Calculated properties

compound	case	method	remark	segregation energy from a substitutional site in bulk CuAl2 (negative if bound) [eV]
Si substitution for Cu at the (101)[010] symmetric tilt GB in CuAl$_{2}$ (θ phase)	substituting for Cu on the boundary plane, one solute atom per 0.92 nm²	r²SCAN	not checked against measurements; a lower structure of the clean boundary exists	0.08